| crystal | space group | method | result |
|---|---|---|---|
| KIn(SO4)2 | C2/m | r2SCAN shifted to the HSE06 gap | index of refraction at 20° to the a-axis for a wavelength of 589 nm 1.57; nb(589 nm) 1.58; n (λ = 589 nm, E at 15° to c) 1.60 |
| Ba3CaSe4 | P4/mmm | r2SCAN+rVV10 | electron effective mass m* 0.45 m₀ |